{"compound": "SrCaAl2Si2", "space_group": "P-3m1", "method": "r²SCAN", "unscreened plasma energy of the conduction electrons [eV]": 4.06, "smallest eigenvalue of the unscreened plasma frequency tensor [eV]": 3.06, "lowest volume plasmon energy Ep [eV]": 13.11, "solar absorptance of an opaque sample [%]": 57, "luminous transmittance T_lum for a 10 nm thin film [%]": 42, "hyperbolic bandwidth [eV]": 0.08}
{"compound": "Cr3GaC", "space_group": "Pm-3m", "method": "r²SCAN", "unscreened plasma energy of the conduction electrons [eV]": 3.04, "lowest volume plasmon energy Ep [eV]": 16.47, "solar absorptance of an opaque sample [%]": 51, "luminous transmittance T_lum for a 10 nm thin film [%]": 22, "average interband contribution to Im(ε) in the 800–2500 nm range": 13}
{"compound": "cubic PuB6", "space_group": "Pm-3m, No. 221", "method": "r²SCAN", "unscreened plasma energy of the conduction electrons [eV]": 1.38, "lowest volume plasmon energy Ep [eV]": 18.42, "solar absorptance of an opaque sample [%]": 59, "luminous transmittance T_lum for a 10 nm thin film [%]": 48, "average interband contribution to Im(ε) in the 800–2500 nm range": 19}
{"compound": "orthorhombic Mg5Pd6Pt", "space_group": "Immm, No. 71", "method": "r²SCAN", "unscreened plasma energy of the conduction electrons [eV]": 4.97, "smallest eigenvalue of the unscreened plasma frequency tensor [eV]": 4.34, "LSPR quality factor −ε′/ε″ (λ = 633 nm)": 0.52, "solar absorptance of an opaque sample [%]": 34, "luminous transmittance T_lum for a 10 nm thin film [%]": 28, "hyperbolic bandwidth [eV]": 0.00}
{"compound": "tetragonal V4Cr3Rh", "space_group": "P4/mmm, No. 123", "method": "r²SCAN", "unscreened plasma energy of the conduction electrons [eV]": 3.96, "lowest volume plasmon energy Ep [eV]": 10.28, "solar absorptance of an opaque sample [%]": 39, "luminous transmittance T_lum for a 10 nm thin film [%]": 14, "hyperbolic bandwidth [eV]": 0.00, "average interband contribution to Im(ε) in the 800–2500 nm range": 43}
{"compound": "tetragonal W4Mo5", "space_group": "I4/mmm, No. 139", "method": "r²SCAN", "unscreened plasma energy of the conduction electrons [eV]": 7.60, "smallest eigenvalue of the unscreened plasma frequency tensor [eV]": 7.53, "lowest volume plasmon energy Ep [eV]": 10.77, "solar absorptance of an opaque sample [%]": 36, "luminous transmittance T_lum for a 10 nm thin film [%]": 16, "hyperbolic bandwidth [eV]": 0.00}
{"compound": "La12Ru6In", "space_group": "Im-3", "method": "r²SCAN", "unscreened plasma energy of the conduction electrons [eV]": 2.09, "lowest volume plasmon energy Ep [eV]": 10.90, "LSPR quality factor −ε′/ε″ (λ = 633 nm)": 0.20, "solar absorptance of an opaque sample [%]": 40, "luminous transmittance T_lum for a 10 nm thin film [%]": 21, "average interband contribution to Im(ε) in the 800–2500 nm range": 40}
{"compound": "Sc2AgIn3", "space_group": "Pmm2", "method": "r²SCAN", "unscreened plasma energy of the conduction electrons [eV]": 3.91, "smallest eigenvalue of the unscreened plasma frequency tensor [eV]": 3.38, "lowest volume plasmon energy Ep [eV]": 12.30, "solar absorptance of an opaque sample [%]": 44, "luminous transmittance T_lum for a 10 nm thin film [%]": 25, "hyperbolic bandwidth [eV]": 0.00}
{"compound": "hexagonal Y3PdPt2Sn3", "space_group": "P-62m, No. 189", "method": "r²SCAN", "unscreened plasma energy of the conduction electrons [eV]": 3.14, "smallest eigenvalue of the unscreened plasma frequency tensor [eV]": 2.60, "lowest volume plasmon energy Ep [eV]": 14.44, "solar absorptance of an opaque sample [%]": 47, "luminous transmittance T_lum for a 10 nm thin film [%]": 26, "hyperbolic bandwidth [eV]": 0.00}
{"compound": "monoclinic Y6SiAs2S3", "space_group": "C2/m, No. 12", "method": "r²SCAN", "unscreened plasma energy of the conduction electrons [eV]": 4.25, "smallest eigenvalue of the unscreened plasma frequency tensor [eV]": 4.18, "lowest volume plasmon energy Ep [eV]": 16.85, "solar absorptance of an opaque sample [%]": 61, "luminous transmittance T_lum for a 10 nm thin film [%]": 55, "hyperbolic bandwidth [eV]": 0.00}
{"compound": "cubic WFe4Al", "space_group": "F-43m, No. 216", "method": "r²SCAN", "unscreened plasma energy of the conduction electrons [eV]": 3.09, "lowest volume plasmon energy Ep [eV]": 20.14, "solar absorptance of an opaque sample [%]": 39, "luminous transmittance T_lum for a 10 nm thin film [%]": 15, "average interband contribution to Im(ε) in the 800–2500 nm range": 53}
{"compound": "Y8ZnAs3Te4", "space_group": "R-3m", "method": "r2SCAN+rVV10", "unscreened plasma energy of the conduction electrons [eV]": 2.41, "lowest volume plasmon energy Ep [eV]": 15.95, "solar absorptance of an opaque sample [%]": 61, "luminous transmittance T_lum for a 10 nm thin film [%]": 57, "hyperbolic bandwidth [eV]": 0.00, "average interband contribution to Im(ε) in the 800–2500 nm range": 20}